Simulation summary

[r2SCAN+rVV10] In15GaN16 in I-43m: cell volume per atom = 15 Å^3/atom